Compound & Symmetry & Case & Method & Remark & Defect formation energy [eV] \\
\hline
CaPd4Au8 & C2/m & neutral Ca-on-Pd antisite, 26-atom cell, from the pure elements & r2SCAN+SOC & doubtful: it includes the strain energy of another functional's geometry & -0.88 \\
Sc$_2$V$_2$GeSi & P4mm & neutral scandium vacancy (Vac$_\text{Sc}$) (9-fold site), supercell size: 24 atoms, reference: pure elements & PET-OMat-S (machine-learned potential) & - & 3.49 \\
Y3PtPd2In3 & P31m & neutral H interstitial, 27-atom cell, from the pure elements & SevenNet-l3i5 (machine-learned potential) & - & -0.39 \\
GST124 & Pbam & neutral antimony-on-germanium antisite defect (Sb$_\text{Ge}$), supercell size: 28 atoms, reference: pure elements & rev-vdW-DF2 & - & 0.18 \\
Hf6CN & P-31c & neutral H interstitial, 32-atom cell, from the pure elements & SevenNet-0 (machine-learned potential) & - & -0.64 \\
Ag6Zn6Sn & C2/m & neutral Zn vacancy (site 2 of 3), 26-atom cell, from the pure elements & r2SCAN+SOC & - & 0.64 \\
La$_2$Ir$_4$GeAs$_3$ & P-4m2 & neutral arsenic self-interstitial (As$_\text{i}$), supercell size: 30 atoms, reference: pure elements & HSE06 hybrid DFT & doubtful: it includes the strain energy of another functional's geometry & 3.22 \\
VS2N3Br2 & P-1 & neutral S vacancy (site 1 of 2), 32-atom cell, from the pure elements & r2SCAN meta-GGA & doubtful: it includes the strain energy of another functional's geometry & -0.48 \\
CdSbO$_3$ & R3 & neutral cadmium vacancy (V$_\text{Cd}$) (site 2 of 2), supercell size: 30 atoms, reference: pure elements & SevenNet-l3i5 (machine-learned potential) & - & 0.93 \\
Ti$_2$Ir$_2$CoCuAl$_2$ & P-4m2 & neutral copper-on-iridium antisite defect (Cu$_\text{Ir}$) (site 2 of 2), supercell size: 32 atoms, reference: pure elements & r2SCAN+rVV10 & doubtful: it includes the strain energy of another functional's geometry & 1.72 \\
CaIr$_4$Si$_2$ & P4$_2$/mnm & neutral iridium-on-calcium antisite defect (Ir$_\text{Ca}$), supercell size: 28 atoms, reference: pure elements & r2SCAN meta-GGA & - & 4.34 \\
ordered Rb$_{0.8}$K$_{0.2}$F & Immm & neutral potassium self-interstitial (K$_\text{i}$), supercell size: 30 atoms, reference: pure elements & r2SCAN meta-GGA & - & 3.12 \\
Zr$_3$C$_2$ & R-3m & neutral interstitial hydrogen (H$_\text{i}$), in the carbon-rich limit, using a cell of 35 atoms & PET-OMAD-S (machine-learned potential) & - & -0.98 \\
LaY$_3$O$_6$ & R3 & neutral oxygen vacancy (V$_\text{O}$) (site 2 of 2), supercell size: 30 atoms, reference: pure elements & r2SCAN+D3(BJ)-ATM & - & 7.00 \\
Y$_8$IrZn$_2$ & P-1 & neutral iridium self-interstitial (Ir$_\text{i}$), supercell size: 33 atoms, reference: pure elements & BEEF-vdW & doubtful: it includes the strain energy of another functional's geometry & -1.16 \\
MgSc$_2$RuC & P4/mmm & neutral scandium vacancy (V$_\text{Sc}$), supercell size: 30 atoms, reference: pure elements & DFT (PBEsol) & - & 2.98 \\